DFT results

Crystal, Symmetry, Case, Theory, Result
trigonal Hf3WAl2C2, P3m1, on the lattice of Ti3WAl2C2, PBEsol, mean nearest-neighbour distance 2.283 angstrom; mean Hf-site bond distance (CN = 3) 2.157 angstrom
YSeH, P-6m2, "+2.4% uniaxial strain along [11-20], other dimensions held", PBEsol, mean nearest-neighbour distance 2.434 angstrom; minimum distance from Se to its nearest neighbors 2.907 angstrom; largest Se–ligand distance in the first coordination shell 2.950 angstrom
β-HgS, -, on the lattice of CdS, PBEsol, mean nearest-neighbour distance 2.526 angstrom; mean Hg-site bond distance (CN = 4) 2.526 angstrom
trigonal Hf2ZrC3, P-3m1, on the lattice of Hf2TiC3, PBEsol, mean nearest-neighbour distance 2.251 angstrom; mean Zr-site bond distance (CN = 6) 2.269 angstrom
trigonal Al2BP3, P3m1, "-2.4% biaxial strain in the (0001) plane, other dimensions held", PBEsol, mean nearest-neighbour distance 2.139 angstrom; minimum distance from B to its nearest neighbors 1.955 angstrom; largest B–ligand distance in the first coordination shell 2.131 angstrom
hexagonal Nb2AlC, P6_3/mmc, on the lattice of Nb2SC, PBEsol, mean nearest-neighbour distance 2.283 angstrom; mean Al-site bond distance (CN = 6) 2.619 angstrom
trigonal CaGaSiH, P3m1, on the lattice of SrGaSiH, PBEsol, mean nearest-neighbour distance 2.106 angstrom; mean Ca-site bond distance (CN = 3) 2.424 angstrom
tetragonal MoRuRhAl, P4mm, on the lattice of NbRuRhAl, r²SCAN, mean nearest-neighbour distance 2.622 angstrom; mean Mo-site bond distance (CN = 14) 2.882 angstrom
rock-salt PbSe, Fm-3m, "+4.5% uniaxial strain along [001], other dimensions held", PBEsol, mean nearest-neighbour distance 3.048 angstrom; minimum distance from Pb to its nearest neighbors 3.048 angstrom; largest Pb–ligand distance in the first coordination shell 3.186 angstrom
CaNi2P2, I4/mmm, on the lattice of LaNi2P2, PBEsol, mean nearest-neighbour distance 2.447 angstrom; mean Ca-site bond distance (CN = 16) 3.073 angstrom
Be, P63/mmc, "+2.4% uniaxial strain along [0001], other dimensions held", PBEsol, mean nearest-neighbour distance 2.241 angstrom; minimum distance from Be to its nearest neighbors 2.241 angstrom; largest Be–ligand distance in the first coordination shell 2.253 angstrom
rock-salt SrTe, Fm-3m, "-3% uniaxial strain along [001], other dimensions held", PBEsol, mean nearest-neighbour distance 3.208 angstrom; minimum distance from Sr to its nearest neighbors 3.208 angstrom; largest Sr–ligand distance in the first coordination shell 3.307 angstrom
trigonal TaTiC, P3m1, on the lattice of TaVC, r²SCAN, mean nearest-neighbour distance 2.109 angstrom; mean Ti-site bond distance (CN = 3) 2.093 angstrom
Mg3ZnO4, I4/mmm, "+3.6% biaxial strain in the (001) plane, other dimensions held", PBEsol, mean nearest-neighbour distance 2.111 angstrom; minimum distance from O to its nearest neighbors 2.096 angstrom; largest O–ligand distance in the first coordination shell 2.189 angstrom
In, I4/mmm, "+1.5% biaxial strain in the (001) plane, other dimensions held", PBEsol, mean nearest-neighbour distance 3.304 angstrom
Ruddlesden-Popper Sr2TiO4, I4/mmm, "-3% biaxial strain in the (001) plane, other dimensions held", PBEsol, mean nearest-neighbour distance 2.069 angstrom; minimum distance from Ti to its nearest neighbors 1.880 angstrom; largest Ti–ligand distance in the first coordination shell 1.996 angstrom